DFT results

compound  system  functional  remark  core-level Mo 3d5/2 binding energy (from the Fermi level, calibrated to one measured line) [eV]  core-level Mo 3d5/2 binding-energy shift (relative to the substrate's own line) [eV]
Mo(110) (clean surface)  surface Mo atom (bonded to H and 10 Mo, and to Si of the adsorbate; level with the adsorbate-free surface's top heavy atom) beside reacted Si(nPr)(OMe)3 (split into C5H13O2Si (on Mo) and CH3O (on Mo)), coverage 0.65 per nm²  PBEsol ΔSCF on r2SCAN+rVV10 geometries  its lab check passed, but had no case like this; other products may be lower  227.63  -0.27